Simulation summary

Within GGA-PBEsol, a sheet of PtTe2 (+2.25% uniaxial strain along a shortest lattice vector) is found to have an ionization energy of 4.72 eV. A freestanding sheet of GeTe was studied in PW91, where its ionization energy equals 4.42 eV. Within PBE0@PBE, a freestanding sheet of ordered Hf0.5Zr0.5Sn2S6 (uniaxial ε = +1% along the shortest lattice translation) is found to have an ionization energy of 7.71 eV. A freestanding sheet of Se2Sn (biaxially strained in plane by +1.2%) was studied in GGA-PBE, where its ionization energy equals 6.15 eV. A freestanding sheet of BiSb3Se6 was studied in DFT-LDA (remark: doubtful: the cells may differ in a second way, such as a distortion that only some of them made, so their differences needn't come from the stated change), where its ionization energy equals 5.12 eV. Within GGA-PBE, a freestanding sheet of S3Sb2 (uniaxial ε = +1.6% along the shortest lattice translation) is found to have an ionization energy of 5.92 eV. Within GGA-PBE, a freestanding sheet of ordered GeTe0.75S0.25 is found to have an ionization energy of 4.34 eV. Within GGA-PBEsol, a sheet of ZrPtS2Se2 (+0.8% biaxial strain in its plane) (remark: doubtful) is found to have an ionization energy of 5.90 eV. Within HSE06@PBE, a freestanding sheet of ordered SnS0.75Se0.25 (biaxially strained in plane by +1.5%) (remark: doubtful) is found to have an ionization energy of 4.54 eV. A freestanding sheet of GaN was studied in r2SCAN+D4, where its ionization energy equals 5.52 eV. A freestanding sheet of PtS8SnZr2 (lattice parameters set to Zr2SnPtSe8 values) was studied in GGA-PBE, where its ionization energy equals 6.75 eV. A freestanding sheet of Sc2Se4Sn was studied in rev-vdW-DF2 (remark: doubtful), where its ionization energy equals 5.51 eV.